Computed values

crystal & space group & case & functional & remark & result \\
\hline
CuZrGe2 & P4/nmm & interstitial He (He_i) & r2SCAN meta-GGA & - & change of the cell's net moment with one He atom added 0.00 μB \\
Ni2YbAs2 & P4/nmm & (100) facet, nonmagnetic calculation & r2SCAN meta-GGA & - & work function 4.2 eV \\
ScHfOs2 & Fm-3m & (310) surface & DFT (PBEsol) & - & work function 3.9 eV \\
Ir2Ca5ICl & Aea2 & - & r2SCAN meta-GGA & - & energy of formation -1.0 eV/atom \\
V2CuCs2O8 & P2_1 & - & r2SCAN+U & - & energy of formation -1.9 eV/atom \\
RbNaLi6Si8O20 & C2/m & - & DD-RSH-CAM & - & calculated band gap by DD-RSH-CAM 9.03 eV \\
ordered Ta0.5Nb0.5 & Cmmm & (010) facet & r2SCAN meta-GGA & - & surface energy 2.4 J/m2 \\
Au3CuTi4 & Pmm2 & - & DFT-LDA & - & energy of formation -0.4 eV/atom \\
KBiO2 & C2/c & (010) surface & r2SCAN meta-GGA & - & ionization energy 4.0 eV \\
TlPd3 & Pm-3m & (111) facet & r2SCAN meta-GGA & - & surface energy 1.0 J/m2 \\
Mg7MnO8 & Fm-3m & - & r2SCAN+U & - & bulk modulus 166 GPa \\
PdBe4Zn & F-43m & - & r2SCAN meta-GGA & - & energy of formation -0.3 eV/atom \\
Al5As3S3 & Pc & - & r2SCAN+rVV10 & - & volume 23 Å³/atom \\
CsAuTe & Pmma & - & HSEsol & - & calculated band gap 1.7 eV \\
enargite-type copper thiophosphate & - & Ni-on-Cu substitution (Ni_Cu) & the study of a defect (r2SCAN, along one configuration coordinate) & - & defect's Huang-Rhys factor 4.1; room-temperature width of the acceptor's emission band 0.23 eV \\
AcNaS2 & R-3m & (0001) facet & r2SCAN+rVV10 & may be polar & surface energy 1.2 J/m2 \\
Sc6CsTe8 & Pmma & - & r2SCAN meta-GGA & - & energy of formation -1.4 eV/atom \\
MnTa2O6 & P42/mnm & - & r2SCAN+U & - & bulk modulus 196 GPa \\
Tl2Zr2Sc2C3 & R-3m & - & r2SCAN meta-GGA & - & net moment 0.0 μB/atom \\
Y2SnSb & Cmcm & - & r2SCAN meta-GGA & - & net moment 0.0 μB/atom \\
thallium uranate & Cmce & (010) facet & r2SCAN+rVV10 & - & ionization energy 5.4 eV \\
ZnCo2W & Fm-3m & (111) facet & r2SCAN meta-GGA & - & work function 4.8 eV \\
Zr2Hf & Cmcm & (021) facet & r2SCAN meta-GGA & - & surface energy 1.8 J/m2 \\
Mg13ZnGe14Sb27P & P1 & - & HSEsol & - & density 4.67 g/cm³; energy above competing phases 97 meV/atom \\